Calculated properties

| Formula | Symmetry | Method | Bulk modulus B$_{0}$ [GPa] |
|---|---|---|---|
| Tl$_{3}$In$_{2}$O$_{10}$H$_{5}$ | Pmn2$_{1}$, no. 31 | r2SCAN+rVV10 | 122 |
| VCr$_{2}$MnTe$_{4}$ | P$\bar{1}$, no. 2 | r²SCAN | 54 |
| SnNi$_{2}$O$_{4}$ | Cmmm, no. 65 | r2SCAN+U | 134 |
| LaRhAl4Si2 | I4mm | r²SCAN | 100 |
| Fr4SrCdTe4 | I222 | r2SCAN+rVV10 | 15 |
| MoCrN$_{2}$ | Pmn2$_{1}$, no. 31 | r²SCAN | 299 |
| FeAgF$_{5}$ | P$\bar{1}$, no. 2 | r2SCAN+U | 36 |
| NiZrSi | Pnma, no. 62 | r²SCAN | 173 |
| VNbO$_{5}$ | Pnma, no. 62 | r²SCAN | 115 |
| CuMn$_{3}$Po$_{4}$ | I$\bar{4}$2m, no. 121 | r²SCAN | 40 |
| CdTi$_{2}$HfC$_{2}$ | P6$_{3}$/mmc, no. 194 | r²SCAN | 143 |
| Al2SiSe | I-42d | r²SCAN | 65 |
| C$_{5}$H$_{4}$ | P1, no. 1 | r2SCAN+rVV10 | 38 |
| Cd$_{4}$TeSe$_{3}$ | Cm, no. 8 | r2SCAN+rVV10 | 51 |
| Pd$_{7}$CoNb | Imm2, no. 44 | r²SCAN | 191 |
| Nb8Fe7CoSb8 | F-43m | r²SCAN | 179 |